| compound | symmetry | case | method | remark | result |
|---|---|---|---|---|---|
| InMn2GaO6 | R3 | neutral In-site vacancy (VIn), 40-atom supercell, referenced to the pure elements | r2SCAN+rVV10 | doubtful: it includes the strain energy of another functional's geometry | defect formation enthalpy ΔHf 3.92 eV |
| TaW3S3Se5 | Cm | - | GFN1-xTB (tight binding) | - | electronic density of states near the Fermi level (within about 0.4 eV) 0.393 states/eV per atom |
| NiSe | P-3m1 | sheet, 1 layer | DFT (LDA) | - | E_f -0.16 eV per atom |
| Sr3LaMgIn3 | R3m | - | r2SCAN+SOC | doubtful: it includes the strain energy of another functional's geometry | E_f -0.45 eV per atom |
| (010) SnGeSeTe surface | Cc | 8.4 Å thick film | DFT (PBEsol) | - | surface energy per unit area 0.27 J m⁻² |
| (11-20) Ga4AlN2P3 surface | R3m | 5.4 Å thick film | DFT (PBEsol) | - | electron affinity χ 4.58 eV |
| PH4Br (phosphonium bromide) | P4/nmm | sheet, 1-layer-thick film | r2SCAN+D3(BJ) | - | cleaving energy 0.57 J m⁻² |
| (010) InAl4As3Sb2 surface | Cm | 4.2 Å thick film | DFT (PBEsol) | - | E_vac − E_VBM 5.32 eV |
| Pd3Se | Cmcm | - | DFT (r2SCAN) | - | lattice parameter a 7.675 Å; cell length b 5.588 Å; lattice constant c 6.214 Å; ρ_calc 9.925 g cm⁻³; mean NN distance 2.438 Å; shortest interatomic distance d_min 2.413 Å |
| (110) Y5ScCu4 surface | P4/mmm | 4.8 Å thick film | HISS | - | calculated band gap 0.00 eV |
| (100) La3Cu surface | Pnma | 10.5 Å thick film | HISS | - | work function Φ 2.93 eV |
| (110) BaCaZn surface | P4/mmm | 8.2 Å thick film | hybrid DFT (HSE06) | doubtful | electronic density of states near the Fermi level (within about 0.2 eV) 0.895 states/eV per atom |
| Au8Cu | I4/mmm | neutral O interstitial, 27-atom cell, Cu-rich | hybrid DFT (HSE06) | doubtful: it includes the strain energy of another functional's geometry | defect formation enthalpy ΔHf 1.81 eV |
| post-titanite CaGe2O5 | - | K replacing Ca (KCa), 1 of 4 replaced | N12 | doubtful: it includes the strain energy of another functional's geometry | substitution energy E_sub 5.99 eV |
| KVS2O8 | C2/m | - | r2SCAN-L | - | largest local spin magnetic moment μ_spin 1.832 Bohr magnetons |
| Sb2Ga2STe3Se2 | Cm | - | r2SCAN+D3(BJ) | - | E_f -0.27 eV per atom |
| Cd2Si2AsP3 | C2 | - | DFT (LDA) | doubtful: it includes the strain energy of another functional's geometry | mixing energy relative to CdSiP2 and CdSiAs2 in the I-42d structure 2.834 meV per atom |
| ScZn3AlO6 | R3m | neutral O-site vacancy (VO) (site 6 of 6), 33-atom supercell, referenced to the pure elements | hybrid DFT (HSE06) | doubtful: it includes the strain energy of another functional's geometry | defect formation enthalpy ΔHf 5.71 eV |
| VCr3 | Cmcm | - | r2SCAN+rVV10 | - | electronic density of states near the Fermi level (within about 0.4 eV) 0.576 states/eV per atom |
| Ta6NbVC4 | P3m1 | - | B3LYP | - | calculated largest energy gap near the Fermi level 0.463 eV; calculated HOMO-LUMO gap 0.463 eV |
| Sc3NbPd12 | P4/mmm | neutral Pd-site vacancy (VPd) (site 3 of 5), supercell size: 32 atoms | DFT (PBEsol) | - | electronic density of states near the Fermi level (within about 0.4 eV) 0.411 states/eV per atom |
| Ba3Zn4Si4 | Immm | neutral antisite Si on the Zn sublattice (SiZn) (4-fold site), supercell size: 33 atoms | DFT (PBEsol) | - | electronic density of states near the Fermi level (within about 0.4 eV) 0.391 states/eV per atom |
| (11-20) SrHSBr surface | P6_3mc | 11.7 Å thick film | HSE12s | - | calculated smallest direct gap 4.776 eV |
| HfRu2FeC | C2/m | - | DFT (PBEsol) | - | electronic density of states near the Fermi level (within about 0.4 eV) 0.509 states/eV per atom |